Calculated properties

r2SCAN+rVV10 predicts that oxygen vacancy near the a-HfO2/a-In3GaZn2O8 interface (2.0 Å into the amorphous In3GaZn2O8 from interface 2, total charge 0, reaction: the O vacancy + H2 → 2 H on its cations) (remark: one path at one site in one model; only one step of a longer route, starting from an intermediate; not checked against measurements) has an energy of the reaction-path starting point relative to the neutral site and H2 at infinite separation of 0.67 eV and an apparent reaction barrier measured from the isolated neutral site and gaseous H2 of 1.29 eV. r2SCAN ΔSCF on r2SCAN+rVV10 geometries predicts that a Ti atom (in Cl3Ti; bonded to 3 Cl, and to 3 O of the surface) of the adsorbed product of the step O-H* + TiCl4 → O-TiCl3* + HCl on hydroxylated (010) surface of β-Ga2O3 with OH densities of 5.8 nm⁻² (terminal) and 5.8 nm⁻² (bridging) (at a coverage of 0.73/nm²) (remark: its lab check passed, but had no case like this; its calibration, in a metal, may not carry over; the product may have lower forms; less sure, as electrons probably drifted into a level that the hole pulls down; less sure for a transition metal in a compound) has a Ti 2p3/2 core-level binding energy (CLBE, from the surface's pre-adsorption vacuum level, aligned to one measured peak) of 463.42 eV. DFT-r2SCAN predicts that an O atom (bonded to 3 In and 1 Ga; 2.83 Å from the defect) at interstitial H (charge -1; as H on metal; nearest metals In at 1.8 Å, In at 1.9 Å, In at 2.8 Å, Ga at 3.1 Å and In at 3.5 Å) in a-InGaZnO (In:Ga:Zn = 5:1:6) (remark: not checked against measurements; a learned potential made the glass; usually not the lowest form at this charge; includes a lasting rearrangement of the glass; without the cell's charged background, about 0.2 eV higher per unit of positive charge; with the core hole its sign may differ) has an O 1s binding energy shift without final-state effects, relative to the O average in the defect-free film of -0.22 eV and an initial-state chemical shift of the O 1s XPS binding energy from the same atom's defect-free value of -0.40 eV. PW6B95-D3(BJ)//ωB97X-D3(BJ) predicts that the oxidative addition IrH(PF3)3(g) + SiH4(g) → IrH2(SiH3)(PF3)3(g) (remark: the same calculation in ωB97M-V missed its lab check on transition metals' reaction enthalpies) has a reaction enthalpy ΔH_r (298 K) of -137.4 kJ mol⁻¹. HISS predicts that a germanium dangling bond back-bonded to three O atoms with an H atom added, near the interface of GeO2 on germanium(111) (at a depth of 5.9 Å in amorphous GeO2 from interface 2) (remark: one site in one model; its depth differs with its charge; a lower structure may be missing; not checked against measurements) has an energy required to remove H as a free atom with E_F at the top of the Ge valence band of 3.29 eV and a H binding energy with respect to the isolated atom, Fermi energy at the centre of the Ge band gap (positive if binding is favourable) of 3.75 eV. DFT-r2SCAN predicts that the Si-Li pair (Si(Ga)–Li(Ga)) in gallium nitride (charge 0, Cs symmetry, atom: the defect's Si, with 4 N as neighbours) has a highest local vibrational mode (LVM) frequency with only this atom allowed to move of 578 cm⁻¹, an Einstein-oscillator wavenumber ν̃_E for one atom vibrating along its second-stiffest axis in an otherwise rigid lattice of 528 cm⁻¹ and a single-atom vibrational frequency in the softest direction with all other atoms frozen of 517 cm⁻¹. r2SCAN on HSE06 geometries gives the N-Al pair (N(O)–Al(Ti)) in anatase titanium dioxide (charge +1, spin 1/2, about Cs symmetry, nucleus: Ti with 5 O at 1.87 to 2.02 Å and 1 N at 1.95 Å, 1.95 Å from the atom with the most spin) (remark: in a test radical the isotropic part was over 25% off the all-electron value) an isotropic hyperfine parameter a for ⁴⁷Ti of 5.87 MHz and an A_dip(⁴⁷Ti) (A∥ = A_iso + 2A_dip) of 0.73 MHz. r2SCAN+rVV10//rev-vdW-DF2 gives the reaction Ru(Me-amd)2(CO)2* + O* → Ru(Me-amd)(CO)2* + CH3NC(CH3)(O)NCH3* on Ru(0001) precovered with 7.5 O per nm² (1.59 nm² cell, Me-amd: N,N'-dimethylacetamidinate) (remark: the same calculation in rev-vdW-DF2 missed its lab check on clean surfaces' barriers; the barrier may be far too high, as the path may not begin at the reactant's lowest pose; the barrier may be too low, as DFT didn't follow the whole path; a lower path may have been missed; only an estimate, as no saddle converged) a transition-state energy relative to the separately adsorbed reactants of 4.47 eV. ωB97X-D3(BJ) gives the transition state of the gas-phase ligand exchange Ni(CH2CHCH2)Cp + SiCl(CH3)3 → NiCpCl + Si(CH2CHCH2)(CH3)3 (reaction path with 2S+1 = 1) a distance between the Ni and C atoms of the bond being broken of 2.06 angstrom, a Ni–C Mayer BO (bond being broken) of 0.56, a distance between the Si and Cl atoms of the bond being broken of 3.22 angstrom, a Si–Cl Mayer BO (bond being broken) of 0.05, an incipient Ni–Cl bond distance of 2.17 angstrom and a Mayer bond order between the bond-forming Ni and Cl atoms of 0.86. harmonic transition-state theory on RPBE//rev-vdW-DF2 gives the reaction Co(iPr-amd)2* → Co(CH3CH(CH2)NC(CH3)NCH(CH3)CH3)(iPr-amd)* + H* on Co/Si-terminated CoSi(100) precovered with 10.2 H per nm² (1.56 nm² cell, iPr-amd: N,N'-diisopropylacetamidinate) (remark: close to its periodic image, so may depend on the cell's size; may be too fast, as any rise to the separated fragments isn't counted; may be bound too weakly, as this method favours another spin; the reactant is unbound in this method, so this means little) a log10 of the forward rate constant in s⁻¹ at 200 °C of 4.9, a log10 of the forward rate constant in s⁻¹ at 300 °C of 6.2 and a log10 of the forward rate constant in s⁻¹ at 400 °C of 7.1. PBEsol ΔSCF on r2SCAN+rVV10 geometries gives a C atom (in CF2; bonded to 2 F, and to N of the surface) of reacted CF4 (split into CF2 (on N) and 2 × F (on Si)) on bare (0001)-oriented β-Si3N4 surface (at a coverage of 0.67/nm²) (remark: its lab check passed, but had no case like this; the surface is metastable, as it has a lower form; other products may be lower; less sure, as electrons probably drifted into a level that the hole pulls down) a C 1s core-level binding energy (CLBE, from the surface's pre-adsorption vacuum level, aligned to one measured peak) of 296.09 eV. r2SCAN + T-matrix and Boltzmann transport gives substitutional Ag on the Ga site in indium gallium zinc oxide (R3m) (ordered structural model, uncharged defects at 1 × 10²⁶ m⁻³, orientation-averaged) (remark: this method missed its lab check; the real, disordered material conducts heat much less well) a lattice thermal conductivity κ_L at 200 K of 30.5 W/m-K, a lattice thermal conductivity κ_L at 400 K of 14.0 W/m-K and a lattice thermal conductivity κ_L at 600 K of 9.16 W/m-K. HSE06 ΔSCF predicts that an added P atom (bonded to 3 Si at 2.22 to 2.28 Å; 3.9 Å into the Si from the interface) at P on Si's site with added H (charge 0; 3.2 Å into the Si from the interface) in a stack of SiO2 on (001) silicon (remark: atoms' shifts narrowly missed their lab check; one small model of the interface) has a P 2p3/2 peak position in binding energy (zero at the Si VBM, one-point experimental calibration) of 128.20 eV. LAK on r2SCAN geometries predicts that α-Ga2O3 (R-3c) with In/(In+Ga) = 3.12% (1.3×10²¹ cm⁻³) (periodic charge-neutral doping, pristine r2SCAN lattice constants, SOC not included) (remark: not checked against measurements) has an electron–dopant scattering potential (rms matrix element × cell volume) for states 0.70 Å⁻¹ apart and 1.31 eV from the band edge of 10 eV Å³. harmonic transition-state theory on RPBE//rev-vdW-DF2 predicts that the reaction MoH2(EtCp)2* → MoH(EtCp)2* + H* on Mo(110) precovered with 1.7 (EtCp) per nm² (1.75 nm² surface supercell) (remark: an adsorbate's ring lies on the surface, and has nearly left its metal; may be too fast, as any rise to the separated fragments isn't counted) has a log10 of the forward rate constant in s⁻¹ at 200 °C of 12.0, a log10 of the forward rate constant in s⁻¹ at 300 °C of 12.2 and a log10 of the forward rate constant in s⁻¹ at 400 °C of 12.3. RPBE//r2SCAN+rVV10 gives the removal of one surface atom as H2O(g) on hydroxylated α-Al2O3(1-102), with 4.1 terminal OH and 4.1 bridging OH per nm², after adsorbing 6.6 HF per nm² (surface unit cell of 1.22 nm²) (remark: not checked against measurements; a rebuilt layer, which a real surface needn't reach; an upper bound; the starting surface has a lower form) a minimum removal energy over the sites sampled, any ligands coming from the surface of 0.36 eV. ωB97X-D3(BJ) gives the reactant complex of the gas-phase abstraction MoO2(acac)2 + OH → MoO2(CH3C(O)CHC(CH2)O)(acac) + H2O (doublet; acac: acetylacetonate) a C–H distance (bond broken in the reaction) of 1.10 angstrom, a Mayer bond order (MBO) of the C–H bond cleaved during the reaction of 0.94, a r_O–H (bond formed during the reaction) of 3.01 angstrom and a Mayer bond index of the O-H bond that the reaction creates of 0.00. DFT-PBEsol gives wurtzite AlN with Sr on 25% of the cation sites and Sn on 25% of the cation sites (stress-free, one quasi-random Al24Sr12Sn12N48 cell) (remark: not checked against measurements) an a-axis lattice constant of 3.435 angstrom and a cell parameter c of 5.397 angstrom. optB88-vdW//rev-vdW-DF2 predicts that SiClF3* scission to SiF3* + Cl* on Si-terminated ZrSi2 (021) (axis convention c < a < b) (remark: the same calculation in rev-vdW-DF2 missed its lab check; DFT didn't follow the whole path) has an activation energy from the adsorbed reactant of 0.57 eV and a transition-state energy referenced to the vapor-phase reactant of 0.24 eV. r2SCAN+rVV10 gives the band of the Hf-Cl stretch of Cl bonded to Hf (2 modes per cell) at the reacting site after the step O-HfCl3* + MeNH2 → O-HfCl2(NHMe)* + HCl (earlier: HfCl4 binds at O-H and loses Cl as HCl) on OH-terminated α-cristobalite SiO2(101) with 4.9 single Si-OH groups per nm² (1.6 nm² supercell) (remark: such values missed their lab check in r2SCAN+rVV10; the product may have lower forms; less sure, as it couples to atoms that were held) an intensity-weighted harmonic frequency ΣI_iω_i/ΣI_i of 360 cm⁻¹ and a harmonic frequency of the deuterated isotopologue (D replacing H) of 359 cm⁻¹. r2SCAN with semicore states predicts that a Zn atom (bonded to 5 O at 1.92 to 2.26 Å) in amorphous Ga-Zn oxide (Ga:Zn = 2:1) (defect-free, quenched sample 6) (remark: such values missed their lab check; a learned potential made the glass) has a C_Q(⁶⁷Zn) of -23.3 MHz. CCSD(T)//ωB97X-D3(BJ) predicts that the gas-phase dissociative attachment Fe(CO)3(OH2) + e⁻ → CO + Fe(CO)2(OH2)⁻, with Fe(CO)2(OH2)⁻ held together only loosely (remark: not checked against measurements; some of this molecule's thresholds have a large triples correction; spin-contaminated; a ground state's spin is unsure) has a thermochemical onset at 0 K of 1.08 eV. r2SCAN with semicore states gives an O atom (bonded to 2 In and 2 Zn at 2.05 to 2.12 Å) in In-Zn-O in the amorphous phase (In:Zn at. ratio 1:1) (quenched, defect-free, sample ID 5) (remark: such values missed their lab check; a learned potential made the glass) a ¹⁷O quadrupolar coupling constant C_Q of -2.93 MHz. r2SCAN+rVV10//rev-vdW-DF2 predicts that the reaction Rh(C2H4)2(Cp)* → Rh(cyclo[CCHCHCHCH])(C2H4)2* + H* on Rh(211) precovered with 1.7 (Cp) per nm² (1.78 nm² surface supercell) (remark: the same calculation in rev-vdW-DF2 missed its lab check on clean surfaces' barriers; the layer rearranges into a higher form than its reference, and a lower one may exist; an adsorbate's ring lies on the surface, and has nearly left its metal; an adsorbed state may be short-lived; the search may have missed a lower arrangement of the layer; the slab's lower magnetic state isn't used) has an activation energy from the adsorbed reactant of 0.77 eV.